KZn4P3 in R-3m | HSE06 | computed least direct gap: 1.42 eV
ordered TlI0.5Br0.5 in Cmcm | r²SCAN+rVV10, averaged at 300 K | mean hole mass: 0.47 mₑ